DFT results

- CuK2N6O12Pb in Fmmm, #69, neutral Pb_K defect, 44-atom simulation cell: PBEsol+DMFT largest paramagnetic-state d-shell local moment at long times 0.779 μ_B, max. instantaneous d moment 0.921 μ_B
- Al6Co5Ni in P2/m, #10, (100) facet, thickness t = 18.0 Å: optB88-vdW DOS within ~0.2 eV of E_F 0.544 states/eV per atom
- CrMg2N4Sr in Pmn2_1, #31, (010) facet, thickness t = 11.2 Å: HSE06 E_vac − E_VBM 4.63 eV
- K2Na2SeTe in P4mm, #99: HSE06 calculated electronic band gap 2.81 eV